BaAg2AlSe4 [I222]
functional: GGA-PBEsol
density of electronic states g(E) within roughly 0.2 eV on either side of the Fermi level: 0.342 states/eV per atom
isotropic shear modulus μ (Hill approximation): 18.07 GPa
E_Hill: 48.19 GPa
Poisson's ratio (Voigt–Reuss–Hill average): 0.334
longitudinal wave speed cL in a polycrystal: 3.527 km s⁻¹
transverse elastic wave velocity in the polycrystal: 1.763 km s⁻¹

orthorhombic Sc₆IrAg₅ (010) [No. 65], slab thickness = 21.4 Å
functional: HISS
density of electronic states g(E) within roughly 0.2 eV on either side of the Fermi level: 0.500 states/eV per atom

D019 WIr₃ [No. 194], Nb-for-W substitution (NbW), 1 in every 6 substituted
functional: HSE
density of electronic states g(E) within roughly 0.4 eV on either side of the Fermi level: 0.407 states/eV per atom

zinc-blende GaP [F-43m], Na substituting for Ga, 6.25% Na
functional: LDA
remark: doubtful: the moment doesn't fit the electron count, so bands are partly filled on this k-mesh
net spin magnetic moment per cell: 0.852 μB
maximum atom-resolved spin moment: 0.055 μB

orthorhombic PtSi₂ [No. 58], Bi-for-Si substitution (BiSi), 1 in every 16 substituted
functional: r²SCAN
a: 5.584 Å
length of lattice vector b: 6.068 Å
cell length c: 2.965 Å
avg. dopant–NN distance (6 neighbors): 2.828 Å
relative change in mean atomic volume: 4.782 %

monoclinic FrAlPo₂ (100) [No. 15], slab thickness = 11.2 Å
functional: HSE12
ionisation energy: 4.8 eV

rhombohedral AcFBrI [No. 160]
functional: r2SCAN+D3(BJ)+SOC
remark: doubtful
directional harmonic mean hole mass ⟨1/mh*⟩⁻¹: 0.902 m₀

monoclinic CaZnAs [No. 12]
functional: HSE12s
electron band mass: 0.39 m₀

monoclinic Ga₄Al₄N₇P [No. 8], neutral P self-interstitial (Pᵢ), 32 atoms per supercell, pure elements as reference
functional: r²SCAN
formation enthalpy: 5.2 eV

orthorhombic BaSr₂RhO₅ [No. 71]
functional: r²SCAN
magnetization M: 0.1 μB per atom

H₄NI phase III, Te-for-I substitution (TeI), 1 in every 8 substituted
functional: DD-r2SCANH
remark: doubtful
computed largest energy gap near the Fermi level: 2.580 eV

trigonal ZnHfN₂ [No. 156], C-for-N substitution (CN) (6-fold site), 1 in every 18 substituted
functional: r²SCAN
remark: doubtful: the moment doesn't fit the electron count, so bands are partly filled on this k-mesh
computed largest energy gap near the Fermi level: 2.381 eV
computed energy gap between occupied and unoccupied states: 0.000 eV

tetragonal GdScSi (100) [No. 139], slab thickness = 4.2 Å
functional: GGA-PBEsol
density of electronic states g(E) within roughly 0.2 eV on either side of the Fermi level: 1.634 states/eV per atom
spin polarization ratio near the Fermi energy: -16.54 %
maximum atom-resolved spin moment: 7.149 μB

monoclinic ordered Ga₀.₂Al₀.₈As₀.₄Sb₀.₆ (010) [No. 8], slab thickness = 4.2 Å
functional: HSE
computed E_gap: 2.2 eV

tetragonal La₂TaIr₃Si₄ [No. 115]
functional: GGA-PBEsol
density of electronic states g(E) within roughly 0.4 eV on either side of the Fermi level: 0.579 states/eV per atom

triclinic In₂SiS₃ [No. 2], free-standing 2D crystal, number of layers: 1
functional: rVV10
average nearest-neighbor distance ⟨dNN⟩: 2.397 Å
thickness d from the bottommost to the topmost atom: 4.235 Å
a: 6.437 Å
length of lattice vector b: 8.304 Å

orthorhombic Mg₅In (100) [No. 38], slab thickness = 6.5 Å
functional: HSE
density of electronic states g(E) within roughly 0.2 eV on either side of the Fermi level: 0.439 states/eV per atom

cubic TiMo₃ (110) [No. 225], slab thickness = 4.4 Å
functional: HSE
remark: doubtful
density of electronic states g(E) within roughly 0.2 eV on either side of the Fermi level: 0.804 states/eV per atom

K2NiF4-type SRO214 (001), slab thickness = 19.0 Å
functional: LDA
density of electronic states g(E) within roughly 0.2 eV on either side of the Fermi level: 0.469 states/eV per atom

orthorhombic ordered Cd₀.₂Hg₀.₈S₀.₂Te₀.₈ [No. 44]
functional: PET-OMat-S+D3(BJ) (machine-learned potential)
cell volume per atom: 33 Å3/atom

NbKRb2O4 [I-42m], neutral antisite potassium on the rubidium sublattice, 40-atom cell, chemical potentials of the pure elements
functional: HSE
remark: doubtful: it includes the strain energy of another functional's geometry
formation enthalpy: -0.1 eV

thortveitite-type erbium pyrosilicate (110), slab thickness = 5.3 Å
functional: HSE
computed E_gap: 5.1 eV

PdAuAgIn [I-4m2]
functional: HSE
B0: 121 GPa

tetragonal Ca₂RhAgN [No. 123], Zr-for-Ca substitution (ZrCa), 1 in every 12 substituted
functional: r2SCAN+D3(BJ)-ATM
substitution energy: 0.0 eV

monoclinic Pt₅P₂ [No. 15], Ni-for-Pt substitution (NiPt) (site 3 of 3), Ni doping level: 10%
functional: r²SCAN
density of electronic states g(E) within roughly 0.4 eV on either side of the Fermi level: 0.430 states/eV per atom

hexagonal ordered Hf₀.₅Zr₀.₅N [No. 187], Ta-for-Hf substitution (TaHf), Ta doping level: 12.5%
functional: HSE
density of electronic states g(E) within roughly 0.4 eV on either side of the Fermi level: 0.205 states/eV per atom

monoclinic Zr₅N₅O₂ [No. 12], neutral vacancy on the Zr sublattice (VZr) (next to 4 N and 2 O), 36 atoms/cell
functional: r2SCAN+SOC
remark: doubtful: the average over energy may be far from the value at the Fermi level itself, and can even change the other way
density of electronic states g(E) within roughly 0.4 eV on either side of the Fermi level: 0.146 states/eV per atom

monoclinic UTi₂O₆ (110) [No. 12], slab thickness = 13.7 Å
functional: GGA-PBEsol
average nearest-neighbor distance ⟨dNN⟩: 1.906 Å
film thickness measured between the outermost atomic centers: 12.79 Å
minimum distance between any two atoms: 1.805 Å

orthorhombic ordered LaCuAs₀.₂₅P₀.₇₅ [No. 44]
functional: BEEF-vdW
computed E_gap: 0.0 eV

tetragonal NbRu₂Ni [No. 123], Hf-for-Nb substitution (HfNb), 1 in every 8 substituted
functional: GGA-PBEsol
substitution energy: -0.3 eV

orthorhombic Hf₂Zr₃Al [No. 38]
functional: rMS-RPBEl
E_form: -0.1 eV/atom

tetragonal SrY₂F₈ [No. 123], S-for-F substitution (SF), 1 in every 24 substituted
functional: B3PW91
computed largest energy gap near the Fermi level: 3.726 eV
computed energy gap between occupied and unoccupied states: 2.811 eV
net spin magnetic moment per cell: 1 μB
maximum atom-resolved spin moment: 0.537 μB